[DFT (LDA)] iodine(III) chloride (P-1), 1 GPa: calculated lowest direct bandgap = 1.517 eV
[DFT-PBEsol] Zn₂SeTe (Cm): directional harmonic mean hole mass ⟨1/m_h*⟩⁻¹ = 0.206 m₀, Voigt–Reuss–Hill shear modulus = 25.24 GPa, modulus of elasticity (Hill average) = 65.80 GPa, highest zone-center phonon frequency of the computed cell = 216.4 1/cm, polycrystalline Poisson's ratio ν (Hill average) = 0.304, polycrystalline longitudinal sound velocity = 4.007 km/s